Calculated properties

* beta-molybdenum diboride, neutral missing B atom (site 1 of 2), molybdenum-rich, 24 atoms/cell: SevenNet-l3i5 (machine-learned potential) formation energy E_f 1.24 eV
* titanium platinum palladium silicide (TiPtPd2Si4) (Pm), neutral Pd on the Ti site, pure-element reservoirs, 32-atom supercell: PBE (remark: doubtful: it includes the strain energy of another functional's geometry) formation energy E_f 1.30 eV